Computed values

Calculations on an O atom (bonded to 2 In and 2 Zn; 3.75 Å from the defect) at interstitial H (charge -1; as a hydroxyl; nearest metals Ga at 2.4 Å, Zn at 2.6 Å, In at 2.8 Å, Zn at 3.3 Å and Zn at 3.4 Å) in a-InGaZnO₄ (low density, 4.75 g/cc) with r²SCAN (remark: not checked against measurements; a learned potential made the glass; metals trap two of the electrons, and in HSE06 such forms are almost never as stable as charge +1; includes a lasting rearrangement of the glass; without the cell's charged background, about 0.2 eV higher per unit of positive charge; with the core hole its sign may differ) yield an initial-state O 1s binding-energy shift (relative to its element's mean in the defect-free film) of 0.20 eV and an initial-state O 1s binding-energy shift (relative to the same atom without the defect) of -0.08 eV.